When ordered CdS0.75Se0.25(11-20) [P3m1, #156] (6.4 Å thick) is calculated with AM05, the theoretical minimum direct energy gap is 2.124 eV.
When Ge2BiSbTe5(010) [Cm, #8] (12.3 Å thick) is calculated with HSE06 (remark: doubtful: the step to a band edge, which was taken from another method's bands, may not hold here), the theoretical minimum direct energy gap is 1.193 eV.
We ran PBEsol on the (001) surface of diamond-cubic Ge [Fd-3m] (14.4 Å film, hydrogen-capped) and found that its theoretical minimum direct energy gap is 0.470 eV.
When the (100) surface plane of HfSiO4 (hafnium(IV) silicate) [Pmn2_1, #31] (6.0 Å thick) is calculated with HSE06@PBE, the theoretical minimum direct energy gap is 5.815 eV.
We ran LDA on ordered Ge0.75Si0.25(11-20) [R3m, #160] (d_slab = 7.9 Å, hydrogen termination) and found that its theoretical minimum direct energy gap is 1.110 eV.
We ran HSE06+D3(BJ) on B3 magnesium monoxide and found that its theoretical minimum direct energy gap is 5.289 eV. In experiments on MgO (Fm-3m), the band gap is 7.6 eV.
When SnO (tin(II) oxide) [Pmn2_1, #31] is calculated with PBE0@PBE, the theoretical minimum direct energy gap is 3.401 eV. In experiments on SnO (P4/nmm), the smallest direct gap is 2.27 eV.
When a freestanding sheet of 3R-moly disulfide [R3m, #160] (3 monolayers) is calculated with HSE06, the theoretical minimum direct energy gap is 2.272 eV.